Nb4S3Se5 (space group P3m1)
functional: r²SCAN+D3(BJ)
remark: without LO-TO splitting
highest zone-center phonon: 370 cm-1